First-principles data

Compound; Case; Functional; Remark; Segregation energy E_seg (zero: solute substituting in bulk RhAl, negative: bound) [eV]
Cl substituting for Rh at the Σ3 (111)[1-10] symmetric tilt grain boundary in RhAl with the CsCl structure; substituting on the most compressed Rh site, one solute atom per 0.61 nm²; r2SCAN; not checked against measurements; -1.97